First-principles data

r2SCANh predicts that Ag4Ga3RhS8O32 (No. 12) has a net magnetic moment μ of 0.00 μB per atom.
HSE06+D3 gives GaAgSe2 (No. 115) a net magnetic moment μ of 0.00 μB per atom.
DFT (r2SCAN) predicts that SnGaPt (No. 216) has a net magnetic moment μ of 0.00 μB per atom.
DFT (r2SCAN) gives La8Hf15Ir16Pt (P-4m2) a net magnetic moment μ of 0.00 μB per atom.
DFT (r2SCAN) gives AuSc4S2 (No. 63) a net magnetic moment μ of 0.00 μB per atom.
HSE06+D3 gives ZnCd2O3 (No. 44) a net magnetic moment μ of 0.00 μB per atom.
r2SCAN+rVV10 gives Be2PbK2F8 (No. 166) a net magnetic moment μ of 0.00 μB per atom.
DFT (r2SCAN) gives Ti4Ce7O6Se12 (No. 8) (remark: the magnetic order is undecided) a net magnetic moment μ of 0.01 μB per atom.
r2SCANh predicts that Sn3Ba2O8 (No. 12) has a net magnetic moment μ of 0.00 μB per atom.
r2SCAN+rVV10 gives Zn4HgTeSe4 (No. 119) a net magnetic moment μ of 0.00 μB per atom.
DFT (r2SCAN) predicts that Ni7Tc3 (No. 12) has a net magnetic moment μ of 0.00 μB per atom.
HSE06+D3 gives PbSnS2 (Pmn21) a net magnetic moment μ of 0.00 μB per atom.
DFT (r2SCAN) predicts that alpha-SrCN2 (No. 62) has a net magnetic moment μ of 0.00 μB per atom.
DFT (r2SCAN) gives Cu2MgSnSe4 (I-42m) a net magnetic moment μ of 0.00 μB per atom.
DFT (r2SCAN) predicts that Pd13Li2 (No. 2) has a net magnetic moment μ of 0.26 μB per atom.
DFT (r2SCAN) gives Hg2Th (No. 194) a net magnetic moment μ of 0.00 μB per atom.